First-principles data

Mn₃Na₂Cl₈ (R3̄m), ↑↑↓ spin order
functional: r2SCAN
highest spin moment of any atom: 4.456 μB
energy relative to the ferromagnetically initialized state: -0.941 meV per Mn atom

AlCr₈ (C2/m)
functional: SevenNet-0 (machine-learned potential)
polycrystalline shear modulus in the Voigt-Reuss-Hill approximation: 45.37 GPa
Hill-averaged Young's modulus: 126.3 GPa
polycrystalline Poisson's ratio ν (Hill average): 0.392
isotropic aggregate V_P: 6.131 km s⁻¹
aggregate shear-wave velocity V_S: 2.584 km s⁻¹
elastic-constant Debye temperature T_D: 379.7 K